ordered In0.4Sc0.6N (space group R3m, rhombohedral)
functional: HSE
computed electronic band gap: 2.4 eV

ordered Hf0.5Ti0.5B2 (space group P6/mmm, hexagonal)
functional: r²SCAN
remark: without LO-TO splitting
highest optical phonon frequency at Γ: 863 cm-1

V2CN (space group Amm2)
functional: r²SCAN
density of states N(E) averaged over approximately EF ± 0.4 eV: 0.418 states/eV per atom

Pd-Pt-Sn compound PdPt5Sn2 (space group I4/mmm, tetragonal)
functional: r²SCAN
density of states N(E) averaged over approximately EF ± 0.4 eV: 0.312 states/eV per atom
maximum phonon frequency at Γ (simulation cell): 192.2 cm-1
alloy formation enthalpy from the Pm-3m parent compounds Pt3Sn and Pd3Sn: -14.51 meV atom⁻¹

Nb-Ru-Al compound NbRu2Al (space group Fm-3m, cubic)
functional: r²SCAN
density of states N(E) averaged over approximately EF ± 0.2 eV: 0.045 states/eV per atom

Co-Al compound Co3Al (space group Fm-3m, cubic)
functional: OFR2
mean atomic volume: 11 Å3/atom

SiRu2O6 (space group P-31m, trigonal)
functional: GGA-PBEsol
density of states N(E) averaged over approximately EF ± 0.2 eV: 0.718 states/eV per atom
spin polarization P close to the Fermi level: 12.49 %
maximum spin magnetic moment on a single atom: 0.250 μB

Fe-Ni compound Fe3Ni5 (space group P2/m, monoclinic)
functional: LDA
remark: doubtful: it includes the strain energy of another functional's geometry
formation energy: 0.0 eV per atom

magnesium cadmium oxide (MgCd2O3) (space group P-3m1, trigonal), +0.75% biaxial strain in the (0001) plane
functional: r²SCAN
remark: without LO-TO splitting
highest optical phonon frequency at Γ: 515 cm-1

Ti-Cu compound TiCu2 (space group P6/mmm, hexagonal)
functional: BEEF-vdW
density of states N(E) averaged over approximately EF ± 0.2 eV: 0.811 states/eV per atom
⟨vF⟩: 3.720 10⁵ m/s

hafnium selenide (Hf2Se) (space group P63/mmc, hexagonal)
functional: HISS
density of states N(E) averaged over approximately EF ± 0.2 eV: 0.308 states/eV per atom

Pt-Ni-Co compound PtNi2Co3 (space group P4/mmm, tetragonal)
functional: PBEsol+SOC
density of states N(E) averaged over approximately EF ± 0.2 eV: 1.291 states/eV per atom
maximum spin magnetic moment on a single atom: 1.708 μB
largest orbital moment magnitude on any atom: 0.096 μB

MgLi2SnSe3Te (space group Cm, monoclinic)
functional: r²SCAN
ρ: 3.978 g/cm^3
mean distance to the closest neighbouring atom: 2.570 Å
unit-cell parameter a: 8.520 Å
length of lattice vector b: 8.377 Å
lattice parameter c: 7.407 Å
β angle of the conventional unit cell: 124.6 deg

BaPbI (space group R-3m), +1% uniaxial strain along [11-20]
functional: r2SCAN+D3(BJ)
remark: without LO-TO splitting
highest optical phonon frequency at Γ: 119 cm-1

beryllium silver tin telluride (BeAg2SnTe4) (space group I-42m, tetragonal), +2.25% shear strain between [100] and [001]
functional: r²SCAN
mean distance to the closest neighbouring atom: 2.596 Å
shortest Ag–X distance (X in the first shell): 2.769 Å
longest Ag–neighbour distance in the first coordination sphere: 2.773 Å

LaFBrI (space group R3m, rhombohedral)
functional: vdW-DF-C09
mean atomic volume: 28 Å3/atom